Simulation summary

Calculations on a Zn–Ge defect pair (Zn_Si–Ge_Si) in c-Si (charge -1, spin 1/2, about Cs symmetry, nucleus: Si with 4 Si at 2.36 Å, 3.81 Å from the atom with the most spin, mean of 2 alike) with DD-PBE0 on HSE06 geometries (remark: sensitive to the k-mesh) yield a Voronoi spin population of the atom of 0.033 electrons.